Compound, Space group, Case, Theory, Remark, Result, experiment
Pb2TiSnO6, Amm2, -, DFT-PBE, -, hole mass (harmonic mean over directions) 0.626 m_e, -
ordered Ba0.5Sr0.5TiO3, Pm, under uniaxial strain of -3% in the [100] direction, revTPSS, -, hole mass (harmonic mean over directions) 1.248 m_e, -
ScPb2NbO6, Pmm2, "(010) biaxial strain, ε = -3%", DFT-r2SCAN, -, hole mass (harmonic mean over directions) 0.534 m_e, -
rocksalt strontium selenide, Fm-3m, under uniaxial strain of +2.4% in the [001] direction, PBE+D3(BJ), -, "hole mass (harmonic mean over directions) 0.425 m_e; energy relative to the unstrained cell 5.147 meV/atom; uniaxial stress, positive in tension 2.190 GPa", -
Pb3ZrHf2O9, Pm, -, DFT (LDA), -, hole mass (harmonic mean over directions) 0.583 m_e, -
WGePbO6, P2, fixed ZrGePbO6 cell, LAK, doubtful, hole mass (harmonic mean over directions) 1.865 m_e, -
ordered In0.75Ga0.25Se0.75S0.25, -, "freestanding sheet, biaxially strained in plane by +1.5%", DFT (LDA), doubtful, hole mass (harmonic mean over directions) 2.565 m_e, -
HfZrBr4Cl4, P2, -, GLLB-SC, doubtful, hole mass (harmonic mean over directions) 1.742 m_e, -
K3InCl6, Fm-3m, under 3 GPa pressure, DFT-PBEsol, doubtful, hole mass (harmonic mean over directions) 1.721 m_e, -
ordered In0.25Ga0.75Se0.75S0.25, P3m1, -, r2SCAN+rVV10, -, hole mass (harmonic mean over directions) 0.317 m_e; shear modulus (Hill average) 19.25 GPa; Young's modulus (Hill average) 47.97 GPa; elastic constant C11 96.49 GPa; elastic constant C12 27.99 GPa, -
ZrSiC2, P6_3mc, -, DFT-PBE, -, hole mass (harmonic mean over directions) 0.751 m_e, -
Ge2Si, P3m1, under uniaxial strain of -0.75% in the [11-20] direction, GFN1-xTB (tight binding), doubtful: the gap is so narrow that the bands may be inverted, hole mass (harmonic mean over directions) 0.086 m_e, -
LaYLuScO6, R3, -, DFT-PBEsol, -, hole mass (harmonic mean over directions) 1.298 m_e, -
GeSb2Se4, R3m, -, LAK, -, hole mass (harmonic mean over directions) 0.487 m_e, -
Pb2ZrSnO6, P4mm, "under biaxial strain of +1% in the (110) plane, other dimensions fixed", DFT-PBEsol, -, "hole mass (harmonic mean over directions) 1.049 m_e; energy relative to the unstrained cell 2.411 meV/atom; mean in-plane stress, positive in tension 3.101 GPa", -
YSc2AlN4, Pm, -, DFT-PBE, -, hole mass (harmonic mean over directions) 0.533 m_e, -
PbSi3C4, Cm, fixed SnSi3C4 cell, DFT-PBE, -, hole mass (harmonic mean over directions) 0.671 m_e, -
SiC, P-6m2, +1.2% biaxial strain in the (0001) plane, r2SCAN+rVV10, doubtful, hole mass (harmonic mean over directions) 0.744 m_e, "unstrained SiC (α, P63mc): hole mass = 1 m_e (weighted average)"
AuBiSSe, R3m, at 3 GPa, PBEsol+D3, -, hole mass (harmonic mean over directions) 0.532 m_e, -
BaZnOSe, Pm, -, DFT-r2SCAN, -, hole mass (harmonic mean over directions) 0.660 m_e, -
ordered Ba2Mg0.5Zn0.5As2, I222, "(001) biaxial strain, ε = -1.5%", DFT-PBE, doubtful, hole mass (harmonic mean over directions) 0.486 m_e, -
SiO2, C2/c, -0.75% uniaxial strain along [100], DFT-r2SCAN, doubtful, hole mass (harmonic mean over directions) 2.947 m_e, -
ordered Ge0.25Si0.75, P3m1, under 0.5 GPa pressure, GFN1-xTB (tight binding), -, hole mass (harmonic mean over directions) 0.319 m_e, -
thallium manganese fluoride, Pm-3m, under uniaxial strain of +2.25% in the [001] direction, TPSS, doubtful, hole mass (harmonic mean over directions) 3.072 m_e, -